DFT results

At the HSE06 level, oxygen vacancy with 2 incorporated fluorine atoms near the interface of monoclinic HfO2(001) on amorphous SiO2 (distance to interface 1 = 0.7 Å, in m-HfO2) (remark: one site in one model; a metastable level; includes a wider rearrangement of the stack; involves a charge at which the stack's own anions bond to each other; this method missed its lab check) shows a defect level (+2/+1) measured from the valence band edge of monoclinic HfO2 of 1.26 eV.